{"compound": "monoclinic FeAsSe", "space_group": "P21/c", "method": "r2SCAN+rVV10", "bulk modulus [GPa]": 141}
{"compound": "Co4Pt", "space_group": "I4/m", "system": "(121) surface", "method": "r²SCAN", "surface energy [J/m2]": 2.00}
{"compound": "monoclinic CdGeSbAs", "space_group": "Cc", "system": "start: HSE06", "method": "GW (G₀W₀@HSE06)", "theoretical band gap [eV]": 0.30}
{"compound": "CdSiAsP", "space_group": "Cc", "method": "HSE06", "theoretical band gap [eV]": 1.83}